Compound  Case  Method  Remark  Quadrupole coupling C_Q of ⁶⁷Zn [MHz]
non-crystalline InGaZnO4 formed by cooling at 270 kelvin per picosecond  Zn atom (bonded to 4 O; 2.86 Å from the defect) at an O vacancy (charge +2; the missing O was bonded to 1 In, 1 Ga and 2 Zn; nearest metals Ga at 2.2 Å, In at 2.4 Å, Zn at 2.7 Å, Zn at 2.9 Å and Ga at 3.3 Å)  HSE06 on r2SCAN geometries  such values missed their lab check; a learned potential made the glass  23.9